r2SCAN with HSE06 band edges predicts that a bismuth self-interstitial (Bi(i)) in Bi25GaO39 (#1) (at the chemical potential limit most favorable to the defect) (remark: further charges may be stable) has a formation energy (charge +3, Fermi level at VBM) of -3.69 eV and a formation energy (charge +1, Fermi level at VBM) of 1.43 eV.
r2SCAN+rVV10 predicts that a (001)-oriented surface of AgCl3Rb2 (#62) (outermost layer Rb, subsurface Cl and, on the other side, outermost layer Ag, subsurface Cl) has a mean surface energy γ of 0.27 J/m², an energy of occupied surface states above the valence band maximum of 0.23 eV and a tensile surface stress averaged over both faces and all in-plane directions of 0.0 N/m.
r2SCAN+rVV10 with HSE06 band edges predicts that zinc substituting for indium (ZnIn) in AlInMgTe4 (#82) (at the chemical potential limit most favorable to the defect) (remark: further charges may be stable) has a formation energy ΔE_f with the Fermi level at the center of the bandgap of 0.38 eV.
r2SCAN predicts that the (11-20) surface of 14H-SiC (P3m1) (ending in SiC over SiC) has an energy of occupied surface states above the valence band maximum of 0.46 eV, an empty surface state depth below E_C of 0.72 eV and an azimuthally averaged tensile surface stress of -1.1 N/m.
HSE06 gives a (013)-oriented surface of BrDyS (#59) (outermost layer Br, subsurface half a layer of S, Dy and Br, from the bulk band edges) (remark: 4f levels left out) an electron affinity χ of 3.72 eV.
r2SCAN predicts that GeO8Zr3 (#121) has a nearest-neighbour Ge–O distance of 1.78 Å and a nearest-neighbour Zr–O distance of 2.05 Å.
HSE06 gives an interstitial hydrogen atom (H(i)) in CdHgO2 (#166) a trap level E_t − E_v (+/0) of 1.85 eV and a trap depth E_c − E_t (+/0) of 0.07 eV.
HSE06 gives a (10-1)-oriented surface of Ba3P4Sn2 (#14) (outermost layer Sn, subsurface P, from the bulk band edges) an electron affinity χ of 2.55 eV.
r2SCAN predicts that the (10-10) surface of SrNi2Al9 (P6/mmm) (ending in SrAl over 2 Al and, on the other side, ending in 2 Al over Ni) has a mean surface energy γ of 1.11 J/m² and a tensile surface stress averaged over both faces and all in-plane directions of 1.1 N/m.
r2SCAN+rVV10 gives a (10-1)-oriented surface of Bi2Se3 (bismuth selenide) (#11) (outermost layer Se, subsurface Se and Bi) a calculated E_g(surface) of 0.87 eV.
r2SCAN+rVV10 with HSE06 band edges predicts that a selenium-on-mercury antisite (SeHg) in Cd3HgSe4 (#215) has an unpaired-electron count n_unp at a net charge of +2 of 0.00, an unpaired-electron count n_unp at a net charge of +1 of 1 and an unpaired-electron count n_unp at a net charge of 0 of 0.00.
r2SCAN+rVV10 gives a (100)-oriented surface of CH3N5OZn (#57) (outermost layer H, subsurface O) a cleavage energy per unit area of 32.5 meV Å⁻² and an azimuthally averaged tensile surface stress of 0.3 N/m.
HSE06 gives IrSe4Ta (#8) a calculated 1L band gap of 1.08 eV.
r2SCAN predicts that a configurationally random alloy of Gd0.75Y1.25O3 (#206) has an average sphere-integrated spin moment magnitude per Gd atom of 6.85 μ_B.
r2SCAN with HSE06 band edges gives zirconium substituting for lutetium (ZrLu) in Lu3O6Sc (#148) (at the chemical potential limit most favorable to the defect) a formation energy ΔE_f with the Fermi level at the center of the bandgap of -1.34 eV.
r2SCAN with HSE06 band edges gives sulfur substituting for nitrogen (SN) in Mo2N7Sr5 (#2) (2i site at (0.47, 0.35, 0.42)) (remark: further charges may be stable) a photoluminescence linewidth at 300 K for recombination of a valence-band hole with the defect in charge state 0 of 0.48 eV.
r2SCAN with HSE06 band edges gives a missing vanadium atom (Va(V)) in AlVO4 (aluminum vanadate) (#2) (2i site, fractional coordinates 0.0, 0.5, 0.76, growth regime where this defect forms most readily) (remark: further charges may be stable) a formation energy ΔE_f with the Fermi level at the center of the bandgap of 6.21 eV.
r2SCAN predicts that a random alloy of Mg0.877Zn0.123O (Fm-3m) has an average nearest-neighbor distance d(Mg–O) of 2.10 Å and an average nearest-neighbor distance d(Zn–O) of 2.13 Å.
HSE06 gives iodine substituting for selenium (ISe) in Sn2P2Se6 (tin selenohypodiphosphate) (#14) (reduced coordinates (0.1, 0.19, 0.94), position 4e) a trap level E_t − E_v (+/−) of 1.18 eV and a trap depth E_c − E_t (+/−) of 0.54 eV.
r2SCAN+rVV10 predicts that a (110)-oriented surface of Cd2PSb3Sn2 (#5) (outermost layer Cd, subsurface Sb) has a WF of 3.45 eV.
r2SCAN with HSE06 band edges gives a germanium self-interstitial (Ge(i)) in Sr2GeO4 (strontium orthogermanate) (#33) (at the chemical potential limit most favorable to the defect) (remark: further charges may be stable) a formation energy (charge +4, Fermi level at VBM) of -6.38 eV, a formation energy (charge +3, Fermi level at VBM) of -4.17 eV, a formation energy (charge +2, Fermi level at VBM) of -2.38 eV, a formation energy (charge +1, Fermi level at VBM) of 1.25 eV and a formation energy (charge 0, Fermi level at VBM) of 4.29 eV.
CCSD(T) embedded in RPA+ gives arsenic diffusing interstitially in diamond-cubic silicon (q = +1) (remark: In r2SCAN a form with the displaced host atom further from the guest, or the host further rearranged, lies up to 0.1 eV below the lowest compact form; In this method r2SCAN's two structures are level within 0.03 eV, so they probably aren't its own minimum and saddle, and its own barrier may be higher) a migration barrier in all three dimensions of 0.05 eV.
r2SCAN predicts that a neutral missing oxygen atom (VO) in SrO2 (strontium peroxide) (#139) (at the O-rich extreme) has a formation energy of the unrelaxed defect of 1.14 eV and a net magnetic moment change Δμ of 0.0 μ_B.
HSE06 gives a (010)-oriented surface of O10P2SrV2 (#43) (outermost layer V, subsurface 2 O, from the bulk band edges) an electron affinity χ of 5.57 eV.